## Cl6CrInSn (P3, No. 143)
rVV10 results
heat of formation: -1.24 eV atom⁻¹

## CeSn (I41/amd)
HSE06 results
remark: doubtful: the run may have ended in a false, metastable or unconverged electronic or spin state
net magnetic moment μ: 0.57 μ_B/atom

## Hf2S4SnTe2 (P3m1, No. 156)
r²SCAN+D3(BJ) results
atomic volume: 25.3 Å³/atom

## GaLi2Rh (F-43m, No. 216), +2.4% biaxial strain in the (001) plane
PBEsol results
remark: doubtful
strain-induced change in total energy: 4.991 meV atom⁻¹

## CrPt9Ti2 (P4/mmm, No. 123), -2% biaxial strain in the (110) plane
MACE-MPA-0 (machine-learned potential) results
atomic volume: 15.0 Å³/atom

## In2S2ScSi (C2/c, No. 15), at 1 GPa
BEEF-vdW results
atomic volume: 22.6 Å³/atom

## KNa2O4P (I-42m, No. 121)
HSE06+BSE results
lowest direct exciton binding energy: 1.382 eV
n at 589 nm including e–h interaction: 1.579

## In6BAs7 (R3m)
PET-MAD-S 1.6 (machine-learned potential) results
bulk modulus B: 58 GPa

## cubic CaSiO3 perovskite (Pm-3m), -2.25% biaxial strain in the (001) plane
rMGGAC results
remark: doubtful: the run may have ended in a false, metastable or unconverged electronic or spin state
hole effective mass (harmonic mean over directions): 0.910 m₀

## Li3N (P6/mmm, No. 191), -2.4% biaxial strain in the (0001) plane
LDA results
calculated minimum direct band gap: 1.439 eV

## CuIrMo4TaW (Pmm2, No. 25), +2% biaxial strain in the (010) plane
HSE06 results
calculated electronic band gap: 0.00 eV

## CMn2RuZn (P4/mmm, No. 123)
PBEsol results
remark: not the ground state
lowest zone-centre optic mode frequency (negative when imaginary): 81.54 1/cm

## ordered CdPb2I5.5Br0.5 (Pm, No. 6)
rVV10 results
heat of formation: -0.97 eV atom⁻¹

## Pt2SSe5Sn (P3m1, No. 156), +3% biaxial strain in the (0001) plane
rev-vdW-DF2 results
calculated electronic band gap: 0.00 eV

## GaRhZn2 (P2_1/m, No. 11), -0.5% biaxial strain in the (001) plane
r2SCAN results
lattice parameter along the a axis: 5.171 Å
lattice constant b: 4.113 Å
unit cell dimension c: 5.324 Å
crystal density: 9.030 g cm⁻³
average distance from each atom to its closest neighbor: 2.492 Å
d_min(Zn–first shell): 2.418 Å

## STeTl (P2_1/c, No. 14)
r2SCAN results
atomic volume: 29.6 Å³/atom